Simulation summary

Crystal & Symmetry & Case & Theory & Remark & Result \\
\hline
tetragonal ordered NaIn0.5Ga0.5Se2 & I-4, tetragonal & - & r2SCAN+D3(BJ)-ATM & - & hole mass (harmonic mean over directions) 0.545 m_e; highest zone-centre vibration of the computed cell 253.2 cm⁻¹; energy of mixing from NaGaSe2 and NaInSe2 in the I-42d structure 2.032 meV/atom \\
AgCd2TlSe4 & I-42m & - & OFR2 & - & volume 28 Å³/atom \\
orthorhombic Hf2Ti2CN3 & Pmmm, orthorhombic & - & r²SCAN & - & elastic Debye temperature 659.3 K \\
cubic YZrZn4 & F-43m, cubic & - & rSCAN & doubtful: it includes the strain energy of another functional's geometry & formation energy -0.3 eV/atom \\
HfZr3Ni2 & P4mm & - & GGA-PBEsol & - & bulk modulus 134 GPa \\
scheelite-type barium tungstate & I41/a, tetragonal & +2.4% shear strain between [110] and [001] & r2SCAN+rVV10 & - & calculated band gap 5.2 eV \\
α-Bi2SeO5 & Aem2 & -0.8% biaxial strain in the (100) plane & r2SCAN+D3(BJ) & - & energy relative to the unstrained cell 0.670 meV/atom; mean in-plane stress, positive in tension -0.874 GPa \\
tetragonal AgBSiO4 & I-4, tetragonal & - & evGW0@PBEsol & - & calculated smallest direct gap 5.945 eV \\